Simulation summary

4H-SiC (P63mc), Rh on Si's site, 4H polytype, charge 0, spin 1/2, on the hexagonal site of Si, about Cs symmetry, nucleus: C with 4 Si at 1.88 to 1.89 Å, 4.77 Å from the atom with the most spin, mean of 2 alike / HSE06 hybrid DFT / smallest-magnitude principal value of the ¹³C hyperfine tensor 9.70 MHz / middle principal component of the carbon-13 HFC tensor (ordered by magnitude) 9.74 MHz / largest-magnitude principal value of the ¹³C hyperfine tensor 13.8 MHz / core contribution to A_iso(¹³C) -1.22 MHz
cubic diamond (C), nearest-neighbor Be(C)–Sn(C) pair, charge +1, spin 1/2, about Cs symmetry, nucleus: C with 4 C at 1.50 to 1.55 Å, 1.5 Å from the atom with the most spin, mean of 2 alike / HSE06 hybrid DFT / smallest-magnitude principal value of the ¹³C hyperfine tensor -5.07 MHz / middle principal component of the carbon-13 HFC tensor (ordered by magnitude) -8.48 MHz / largest-magnitude principal value of the ¹³C hyperfine tensor -9.15 MHz / core contribution to A_iso(¹³C) -0.27 MHz
wurtzite AlN (P63mc), C on N's site next to C on N's site, charge -1, spin 1/2, about Cs symmetry, nucleus: C with 4 Al at 1.91 to 1.96 Å, part of the defect, 2.99 Å from the atom with the most spin / HSE06 hybrid DFT / smallest-magnitude principal value of the ¹³C hyperfine tensor 9.74 MHz / middle principal component of the carbon-13 HFC tensor (ordered by magnitude) 10.5 MHz / largest-magnitude principal value of the ¹³C hyperfine tensor 113 MHz / core contribution to A_iso(¹³C) -38.5 MHz
corundum (Al2O3), nearest-neighbor C(O)–Ga(Al) pair, charge +1, spin 1/2, about C1 symmetry, nucleus: C with 1 O at 1.52 Å, 2 Al at 1.94 to 2.04 Å and 1 Ga at 2.01 Å, part of the defect and with the most spin / HSE06 hybrid DFT (remark: this charge is never the stable one) / smallest-magnitude principal value of the ¹³C hyperfine tensor -4.11 MHz / middle principal component of the carbon-13 HFC tensor (ordered by magnitude) -7.14 MHz / largest-magnitude principal value of the ¹³C hyperfine tensor 200 MHz / core contribution to A_iso(¹³C) -77.2 MHz
m-HfO2, nearest-neighbor C(O)–Ca(Hf) pair, charge -1, spin 1/2, on the O site with 3 Hf at a mean 2.08 Å, about C1 symmetry, nucleus: C with 1 O at 1.47 Å and 2 Hf at 2.14 to 2.22 Å, part of the defect and with the most spin / HSE06 hybrid DFT / smallest-magnitude principal value of the ¹³C hyperfine tensor 13.4 MHz / middle principal component of the carbon-13 HFC tensor (ordered by magnitude) 19.8 MHz / largest-magnitude principal value of the ¹³C hyperfine tensor 209 MHz / core contribution to A_iso(¹³C) -72.5 MHz
HfO4Zr (#7), nearest-neighbor C(O)–Sr(Hf) pair, polar orthorhombic phase, Hf and Zr in alternate (001) planes, charge +1, spin 1/2, on the O site with 2 Hf and 2 Zr at a mean 2.19 Å, about C1 symmetry, nucleus: C with 2 O at 1.38 to 1.39 Å, 1 Zr at 2.28 Å and 2 Hf at 2.36 to 2.75 Å, part of the defect and with the most spin / HSE06 hybrid DFT (remark: this charge is never the stable one) / smallest-magnitude principal value of the ¹³C hyperfine tensor 9.69 MHz / middle principal component of the carbon-13 HFC tensor (ordered by magnitude) 13.2 MHz / largest-magnitude principal value of the ¹³C hyperfine tensor 199 MHz / core contribution to A_iso(¹³C) -70.3 MHz